Ni5Si4 (P21/m), (210) surface, no spin by DFT (r2SCAN) → surface energy 1.80 J/m²
rhombohedral Bi3Sb2Br2 (R-3m) by r2SCAN+D4 (remark: the magnetic order is undecided) → largest atom-resolved magnetic moment 0.08 μB, magnetic polarization J 0.02 T, magnitude of the spin polarization at the Fermi level 23 %, E(lowest non-FM order) − E(FM) 1 meV per magnetic atom
monoclinic PbGe7O16 (C2), non-spin-polarized by hybrid DFT (HSE06) → mass per unit volume 4.12 g cm⁻³
orthorhombic Al2GaN3 (Cmc2_1) by r2SCAN+rVV10 → net magnetization 0.00 μ_B/atom
monoclinic Sc5Se5S3 (P2_1) by r2SCAN+rVV10 → mass per unit volume 3.92 g cm⁻³, E_hull (compound itself excluded from the hull) 105 meV per atom, E_coh per atom 5.26 eV per atom, Fermi-level density of states 0.34 per eV per atom
Cd2Zn2PSe2I (Pc) by hybrid DFT (HSE06) → calculated Eg (direct) 2.14 eV, calculated E_gap with SO coupling 2.02 eV
trigonal Cu2IrLa4Si3HBr (P3m1) by DFT (r2SCAN) → ΔEf -0.93 eV per atom
Mn3CoN (Pm-3m) by DFT (r2SCAN) → ΔEf -0.29 eV per atom
monoclinic Ca10As2S7 (C2/m) by DFT (r2SCAN) → V/N 24.6 Å^3/atom
cubic CuNiP6 (Pn-3), (110) surface, non-spin-polarized by DFT (r2SCAN) → surface energy 0.70 J/m²
orthorhombic Al2Zn3Sr (Cmmm) by DFT (LDA) → V/N 17.9 Å^3/atom
hexagonal ScCl2 (P6_3/mmc) by hybrid DFT (HSE06) → calculated Eg (direct) 1.57 eV
trigonal WTi3N5 (P3m1) by DFT (r2SCAN) → ΔEf -1.30 eV per atom
Ba2ZnWO6 (Fm-3m) by r2SCAN+rVV10 → mass per unit volume 7.74 g cm⁻³, E_hull (compound itself excluded from the hull) -32 meV per atom, E_coh per atom 5.92 eV per atom
orthorhombic RuMoSi (Pnma) by DFT (r2SCAN) → mass per unit volume 8.94 g cm⁻³, E_hull (compound itself excluded from the hull) 55 meV per atom, E_coh per atom 5.93 eV per atom, Fermi-level density of states 0.50 per eV per atom
cubic Nb2Li3Na3F12 (Ia-3d) by DFT (r2SCAN) → V/N 12.4 Å^3/atom